Calculated properties

LDA gives 4H-silver (P6₃/mmc) (remark: doubtful) a mean Fermi velocity of 13.53 10⁵ m/s.

PBE predicts that trigonal BiCuTe₂ (P3m1) (remark: doubtful) has a mean Fermi velocity of 3.637 10⁵ m/s.

PBE gives cubic Zn₃Au (Pm3̄m) (in the AuCu₃ lattice) a mean Fermi velocity of 12.92 10⁵ m/s, a Drude plasma energy (mean over directions) of 9.215 eV and a resistivity times mean free path, ρλ (mean over directions) of 8.485 10⁻¹⁶ Ω m².

WC gives cubic Co₃Fe (Pm3̄m) (remark: doubtful) a mean Fermi velocity of 3.035 10⁵ m/s.